DFT-LDA predicts that orthorhombic La3 Mn2 N5 in Immm, no. 71 (remark: not the ground state) has an electronic DOS in a window of about ±0.2 eV centered on the Fermi energy of 0.500 states/eV per atom, a spin polarisation of the electronic states near the Fermi level of 45.22 % and a maximum local spin moment of 2.204 μB.
HSE predicts that Au3Ag7 in C2/m (remark: doubtful) has an electronic DOS in a window of about ±0.2 eV centered on the Fermi energy of 0.182 states/eV per atom.